Computed values

GaNbMoO7 (P-1); r2SCAN+rVV10; calculated band gap 2.04 eV
trigonal HgTe (mercury telluride) (P-3m1), (10-12) face; r2SCAN+rVV10; ionization potential 5.23 eV [measured: HgTe (F-43m): ionisation energy 5.5 eV (photoelectric threshold)]
AgCo2InTe6 (P21); r2SCAN+rVV10 (remark: the magnetic order is undecided); net magnetic moment 0.20 μB per atom
(10-10) trigonal CoFe6IrPt surface (P-3m1); DFT-r2SCAN; surface energy 2.47 J/m²
rhombohedral ClO3TeY3 (R3m); r2SCAN+rVV10; net magnetic moment 0.00 μB per atom
orthorhombic Al2O5Sr2 (Ima2); DFT-r2SCAN; net magnetic moment 0.00 μB per atom
monoclinic As4La3 (P2/c); r2SCAN+rVV10; volume 28.2 Å³ per atom
Mn2PdBi2 (P3m1); r2SCAN+rVV10; density 9.39 g/cm³; energy above competing phases 53 meV/atom; cohesive energy 3.48 eV/atom; states at Fermi level 0.42 per eV per atom
monoclinic Ge2Sn (C2/m); DFT-r2SCAN; density 5.47 g/cm³; energy above competing phases 39 meV/atom; cohesive energy 3.63 eV/atom; states at Fermi level 0.01 per eV per atom
ScNbMoO7 (Cm); DFT-r2SCAN; net magnetic moment 0.00 μB per atom
orthorhombic Al2HgNb2Si2Zn2 (Cmcm); DFT-r2SCAN; volume 16.2 Å³ per atom
tetragonal As2BaSi2 (P42mc); G0W0 from r2SCAN; calculated excess of the least direct gap over the band gap by G0W0, before the exciton 0.13 eV
trigonal Ge2MnPd (P-3m1); DFT-r2SCAN; volume 16.8 Å³ per atom
Na6Cd2O2(O2)3 (R3m), (0001) surface; DFT-r2SCAN (remark: may be polar); surface energy 0.65 J/m²
tetragonal GeHf3O8 (I-42m); DFT-r2SCAN; volume 10.8 Å³ per atom
orthorhombic SnSe2 (tin diselenide) (Ibam), spin-restricted; r2SCAN+rVV10; formation energy -0.33 eV per atom [measured: SnSe2 (P-3m1): formation enthalpy -124.7 kJ/mol (298 K)]